Simulation summary

AM05 predicts that tungsten aluminum indium oxide (W$_2$AlInO$_8$) [C2/c, no. 15] (remark: doubtful: it includes the strain energy of another functional's geometry) has a mixing energy relative to WAlO$_4$ and WInO$_4$ in the I41/a structure of 27.33 meV atom⁻¹.